## SnGeBi2Te5 in R3m
r²SCAN+rVV10 results
E_f: -0.20 eV per atom

## RbKHgTe in F-43m
PBEsol results
E_f: -0.72 eV per atom

## LaNi3ZnAl in P2/m
MACE-MPA-0 (machine-learned potential) results
E_f: -0.45 eV per atom

## MgLaAuP2 in P3m1
PET-OMAD-S (machine-learned potential) results
E_f: -0.95 eV per atom

## LaRh2GaGe in I4mm
HSE06 results
E_f: -1.07 eV per atom

## Fe3Ge in Pm-3n
AM05 results
remark: doubtful: it includes the strain energy of another functional's geometry
E_f: -0.12 eV per atom

## Ba5Ga in P4/mmm
AM05 results
E_f: -0.10 eV per atom

## K2RhO2F in P-3m1
SCAN+rVV10 results
E_f: -1.89 eV per atom

## BaAlAu2Ga in I-4m2
AM05 results
E_f: -0.56 eV per atom

## Hf3C2N in P-3m1
r²SCAN-L results
remark: doubtful: it includes the strain energy of another functional's geometry
E_f: -1.44 eV per atom

## RhPt2Zn in I-4m2
r2SCAN results
E_f: -0.27 eV per atom

## Ca4La4IrRu in I4/mmm
AM05 results
remark: doubtful: it includes the strain energy of another functional's geometry
E_f: -0.15 eV per atom

## Sr2Au3Sn in R-3m
HSE06 results
E_f: -0.58 eV per atom

## LuRu2 in Fd-3m
SevenNet-l3i5 (machine-learned potential) results
E_f: -0.39 eV per atom

## HfTaAl2 in Cmmm
LDA results
E_f: -0.29 eV per atom

## Ca5As5P3 in Cm
optPBE-vdW results
E_f: -0.92 eV per atom